DFT results

| Compound | Space group | Method | Result |
|---|---|---|---|
| cubic Ba2ThTcO6 | Fm-3m | HSE06 | theoretical minimum direct energy gap 2.99 eV |
| tetragonal Sr2MgNi3Ge4 | P-4m2 | r2SCAN | bare plasma frequency ωpl 4.38 eV; rms band velocity at the Fermi level 5.17 ×10⁵ m/s; ρλ 13.8 ×10⁻¹⁶ Ω m²; lowest plasma frequency ωp 3.19 eV; ωp,max 4.87 eV; ρ × λ (best axis) 11.3 ×10⁻¹⁶ Ω m² |
| triclinic LiI·2H2O | P-1 | r2SCAN+rVV10 | density of states effective mass of holes 9.8 mₑ; VB effective density of states at room temperature 7.7e+20 cm^-3; VB1–VB2 splitting 0.03 eV |
| orthorhombic Y2NiPdGa4 | Amm2 | r2SCAN | density of states at the Fermi level 0.39 per eV per atom |
| MgZrRhZn | F-43m | r2SCAN | abs. cross section per particle volume (small sphere in water, 400–700 nm) 13 μm²/μm³; abs. cross section per particle volume (small sphere in water, 700–1350 nm) 7.7 μm²/μm³ |
| monoclinic Fe2PoCl8 | C2/m | r2SCAN+U+rVV10 | convex hull distance ΔE_hull 120 meV atom⁻¹; mass per unit volume 3.38 g/cc; ΔEf with SOC -0.872 eV/atom |
| BaCuFeCmO5 | P4mm | r2SCAN+U | Cu spin moment magnitude (with SOC) 0.50 μ_B; Fe spin moment magnitude (with SOC) 3.69 μ_B; Cm-site μ_spin magnitude (incl. SO coupling) 6.28 μ_B |
| monoclinic C11H9N3O2 | P21 | HSE06 | theoretical minimum direct energy gap 2.47 eV; theoretical fundamental gap including spin–orbit effects 2.32 eV |
| cubic Ba2NF | Fd-3m | HSE06 | theoretical minimum direct energy gap 1.74 eV; theoretical fundamental gap including spin–orbit effects 1.73 eV |
| cubic manganese(III) fluoride | Pm-3m | r2SCAN+U | imaginary part of the dielectric constant due to interband transitions at 0.5 eV 2.7; imaginary part of the dielectric constant due to interband transitions at 0.75 eV 3.0; imaginary part of the dielectric constant due to interband transitions at 1 eV 3.7; imaginary part of the dielectric constant due to interband transitions at 1.25 eV 4.4; imaginary part of the dielectric constant due to interband transitions at 1.5 eV 4.1; imaginary part of the dielectric constant due to interband transitions at 2 eV 1.6 |
| cubic ScCoRuIn | F-43m | r2SCAN | mean Bader basin volume V_Bader of Sc 10.1 Å3; mean Bader basin volume V_Bader of Co 15.5 Å3; mean Bader basin volume V_Bader of Ru 21.2 Å3; mean Bader basin volume V_Bader of In 17.3 Å3 |
| monoclinic CsLi3Np2S6 | C2/m | r2SCAN+rVV10 | Np spin moment magnitude (with SOC) 2.66 μ_B |
| BaSnRuO6 | P-31c | r2SCAN shifted to the HSE06 gap | theoretical onset energy in excess of the band gap Eg 0.05 eV; optical absorption edge at 10 μm⁻¹ (direct transitions only) 2.44 eV; α at 589 nm (direct transitions only) 5.8 per μm; maximum theoretical PV efficiency for a 0.5-micrometer-thick absorber (direct absorption only) 26.5 % |
| rhombohedral CsLiIn2Br8 | R32 | r2SCAN+rVV10 | conduction-band density-of-states effective mass 0.49 mₑ; effective DOS Nc (T = 300 K) 8.6e+18 cm^-3; CB1–CB2 separation 0.45 eV; hole effective mass 2.7 mₑ; density of states effective mass of holes 3.1 mₑ; VB effective density of states at room temperature 1.4e+20 cm^-3 |
| Hf6InSb2 | P-62m | r2SCAN | imaginary part of the dielectric constant due to interband transitions at 0.5 eV 43; imaginary part of the dielectric constant due to interband transitions at 0.75 eV 32; imaginary part of the dielectric constant due to interband transitions at 1 eV 28; imaginary part of the dielectric constant due to interband transitions at 1.25 eV 28; imaginary part of the dielectric constant due to interband transitions at 1.5 eV 31; imaginary part of the dielectric constant due to interband transitions at 2 eV 23 |
| orthorhombic Pd2Cu3Zn3 | Pmmm | r2SCAN | average interband ε₂ between 800 and 2500 nm 34 |